DFT results

At the r2SCAN meta-GGA level, the Y-vacancy pair (Y(Al)–Vac(N)) in AlN (charge +1, atom: Al with 3 N at 1.84 to 1.89 Å, 2.0 Å from the defect) (remark: leaves out electrons in basins with no nucleus) shows a Bader charge of Al (ground state) of 1.85 e and a change in the Bader charge of Al (from the perfect crystal) of -0.55 e.